Crystal & Symmetry & Method & Result \\
\hline
K₂Pu₂SnS₆ (potassium plutonium tin sulfide) & C2/m, monoclinic & r2SCAN+rVV10 & effective density of valence states at 300 K 1.9e+20 per cm³; distance to the next valence band of its spin 0.01 eV; distance to the valence top of the other spin 1.72 eV \\
ferroferric oxide & P2/m, monoclinic & r2SCAN+U & effective density of valence states at 300 K 9.4e+19 per cm³; distance to the next valence band of its spin 0.18 eV; distance to the valence top of the other spin 0.15 eV \\
KTiVBr₆ (potassium titanium vanadium bromide) & C2/c, monoclinic & r2SCAN+U+rVV10 & effective density of valence states at 300 K 1e+21 per cm³; distance to the next valence band of its spin 0.00 eV; distance to the valence top of the other spin 1.64 eV \\
KCoRhCl₆ (potassium cobalt rhodium chloride) & C2, monoclinic & r2SCAN+U+rVV10 & effective density of valence states at 300 K 2e+20 per cm³; distance to the next valence band of its spin 0.03 eV; distance to the valence top of the other spin 0.04 eV \\
Ra₂FePuO₆ (radium iron plutonium oxide) & Fm3̄m, cubic & r2SCAN+U & effective density of valence states at 300 K 2.8e+20 per cm³; distance to the next valence band of its spin 0.07 eV; distance to the valence top of the other spin 1.06 eV \\
C₈H₈EuNO₉ & P1̄, triclinic & r2SCAN+rVV10 & effective density of valence states at 300 K 5.4e+20 per cm³; distance to the next valence band of its spin 0.02 eV; distance to the valence top of the other spin 0.05 eV \\
Ce₄S₁₂Si₃ & R3c, rhombohedral & DFT-r2SCAN & effective density of valence states at 300 K 8.7e+20 per cm³; distance to the next valence band of its spin 0.00 eV; distance to the valence top of the other spin 1.08 eV \\
Sr₃V₅O₁₂ (strontium vanadium oxide) & I4₁/acd, tetragonal & r2SCAN+U & effective density of valence states at 300 K 5.8e+20 per cm³; distance to the next valence band of its spin 0.00 eV \\